Computed values

compound  case  theory  K off-site displacement Δr [Å]
4H-silicon carbide  point defect K$_\text{C}$, 4H phase, h site of the C sublattice, +1 charge state, spin moment 2 μ$_B$  r2SCAN  0.02